Within r²SCAN, Sc4FeCu (P4/mmm) is found to have a largest sphere-integrated spin magnetic moment of 2.33 Bohr magnetons.